Computed values

Q: What does rev-vdW-DF2 give for c-[C(CH2O)CHCHCHCH]* + O* → c-[C(CHO)CHCHCHCH]* + OH* on Rh(100) (remark: not checked against measurements)?
A: The ΔE_rxn (species adsorbed separately) is -0.23 eV.

Q: What does r2SCAN + T-matrix and Boltzmann transport give for an interstitial W atom (W(i)) in cubic boron monophosphide (neutral, 1e20 defects/cm³) (remark: this method missed its lab check; rough, as a distortion around the defect is nearly unstable; its structure depends on the supercell's size)?
A: The LTC at room temperature with a 20 nm boundary MFP is 19.9 W m-1 K-1, the LTC at room temperature with a 100 nm boundary MFP is 32.5 W m-1 K-1 and the LTC at room temperature with a 1000 nm boundary MFP is 40.6 W m-1 K-1.